When a pair made of an interstitial F atom and a Pt substitutional (F_{i}–Pt_{Si}) in Si-I (charge 0, spin 1/2, about Cs symmetry, nucleus: Si with 4 Si at 2.36 Å, 5.93 Å from the atom with the most spin, mean of 2 alike) is calculated with DD-PBE0 on HSE06 geometries (remark: sensitive to the k-mesh), the net spin within the atom's Voronoi cell is 0.034 electrons.
When As on Si's site next to interstitial O in α-quartz SiO2 (space group P3221) (charge 0, spin 1/2, about C1 symmetry, nucleus: Si with 4 O at 1.61 to 1.62 Å, 2.98 Å from the atom with the most spin) is calculated with PBEsol on HSE06 geometries, the net spin within the atom's Voronoi cell is -0.001 electrons.
When a pair made of a missing Si atom and an O substitutional on C (v_{Si}–O_{C}) in 3C-SiC (3C polytype, charge -1, spin 1/2, about Cs symmetry, nucleus: Si with 4 C at 1.88 to 1.89 Å, 4.63 Å from the atom with the most spin, mean of 2 alike) is calculated with DD-PBE0 on HSE06 geometries, the net spin within the atom's Voronoi cell is 0.005 electrons.
We ran r2SCAN on HSE06 geometries on a pair made of an interstitial H atom and a F substitutional on O (H_{i}–F_{O}) in monoclinic HfO2 (charge +1, spin 1/2, on the O site with 3 Hf at a mean 2.08 Å, about C1 symmetry, nucleus: Hf with 7 O at 2.10 to 2.23 Å and 1 H at 2.34 Å, with the most spin) (remark: this charge is never the stable one) and found that its net spin within the atom's Voronoi cell is 0.278 electrons.
When a pair made of an interstitial O atom and a C substitutional on Si (O_{i}–C_{Si}) in beta-Si3N4 (charge -1, spin 1/2, about C1 symmetry, nucleus: Si with 4 N at 1.71 to 1.75 Å, 1.71 Å from the atom with the most spin) is calculated with DFT-HSE06 (remark: this charge is never the stable one), the net spin within the atom's Voronoi cell is 0.008 electrons, the s-projected spin magnetization within the atom's PAW sphere is -0.004 electrons, the net p-electron spin within the atom's projector augmented-wave sphere is -0.006 electrons and the d-orbital spin population in the atom's PAW sphere is 0.010 electrons.
We ran PBEsol on HSE06 geometries on a missing Ge atom (v_{Ge}) in zinc-blende SiGe (an ordered alloy, charge -1, spin 1/2, about Cs symmetry, nucleus: Si with 4 Ge at 2.40 to 2.43 Å, 4.14 Å from the atom with the most spin) (remark: a lower, rearranged state exists; the state is in doubt; the ground state is unsure) and found that its net spin within the atom's Voronoi cell is 0.033 electrons.